{"formula": "Al(CH₃CH(CH₂)CH₃)Br* → Al(CH₃CH(CH₂)CH₃)* + Br* on Al-terminated Al₃Ta(110)", "xc": "rev-vdW-DF2", "Al-Br bond length in the transition state (breaking bond) [angstrom]": 5.31, "absolute value of the transition-state imaginary frequency, frozen slab [cm⁻¹]": 17, "Q_ads^TS (Bader, net) [e]": -0.53, "zero-point energy correction to the forward activation energy [eV]": -0.01}